{"compound": "Ag6Cu", "space_group": "R-3", "method": "r²SCAN", "cell volume per atom [Å³/atom]": 16.5}
{"compound": "CuFe3Ni3", "space_group": "R3m", "method": "GGA-PBEsol", "cell volume per atom [Å³/atom]": 10.8}
{"compound": "TaRh2", "space_group": "Immm", "method": "BEEF-vdW", "cell volume per atom [Å³/atom]": 15.5}
{"compound": "boron antimonide", "space_group": "P42/mnm", "method": "MACE-MPA-0 (machine-learned potential)", "cell volume per atom [Å³/atom]": 19.6}